compound, space group, functional, result
HfZrNi₂Sn₂, P-4m2, GGA-PBEsol, density 9.355 g/cm³; mean distance to the nearest neighbour 2.618 Å; mean distance from Hf to its 4 nearest neighbours 2.614 Å; mean distance from Zr to its 4 nearest neighbours 2.628 Å
SrMg₂N₂, P-3m1, PET-OMat-S (machine-learned potential), energy of formation -0.74 eV/atom
CO₂-V, -, DFT-LDA, hole mass (harmonic mean over directions) 1.605 m_e
Cs₄I₃Br, Im-3m, GGA-PBEsol, volume 44.3 Å³/atom